Calculated properties

Task: estimate the DFT-r2SCAN result for the (100) surface of ScPd7Ga2 in I4/mmm (4.0 Å film).
Answer: mean nearest-neighbor separation 2.538 Å, vertical distance between the film's topmost and bottommost nuclei 2.202 Å and minimum atomic pair distance r_min 2.485 Å